We ran r2SCAN+rVV10 on the reaction C-H* + MoO2Cl2 → C-MoO2Cl* + HCl (ligand exchange on a hydrogen-ended surface) on diamond(111), with one H on each top C atom (0.88 nm² cell) and found that its length of the new Mo-C bond in the product is 2.25 Å.